Formula; Symmetry; System; Method; Result
CuRuO2; P21/m, no. 11; -; r²SCAN+U; net magnetic moment 0.00 μB per atom
rock-salt SnAs; -; -; r²SCAN+rVV10, for the best-conducting or the mean polarisation; photon energy at which transitions between bands give an ε2 of 1 for the best-conducting or the mean polarisation 1.11 eV
BiNiO4; I41md, no. 109; -; r²SCAN+U; "free path beyond which half of the heat is carried at 300 K by the Boltzmann equation in r2SCAN+U 36.1 nm; share of the heat-carrying phonons' scattering that is by four-phonon collisions at 300 K by the Boltzmann equation in r2SCAN+U 6.0 %; share of the lattice thermal conductivity in r2SCAN+U at 300 K that is left in grains of 50 nm 56 %"
NaSi2P3; Cmc21, no. 36; temperature: 300; r2SCAN; lattice thermal conductivity along c at 300 K by the Boltzmann equation in r2SCAN 4.79 W/(m K)
Li3Zr4Ni4In3Sn; R3m, no. 160; temperature: 300, bands: hse06, carriers: electrons, doping: 19; strained cells' stresses (r²SCAN); longitudinal modulus, as AMSET was given it 216 GPa
ZnInTeI; R3m, no. 160; -; r²SCAN+rVV10; formation energy -0.42 eV per atom
Sr3Zr2Ti(BO3)6; P-1, no. 2; -; a fit to the RPA's screening (on r²SCAN's bands); inverse range of the screening 1.40 Å⁻¹
SrAs2Te8Se2; C2221, no. 20; -; HSEsol; net magnetic moment 0.00 μB per atom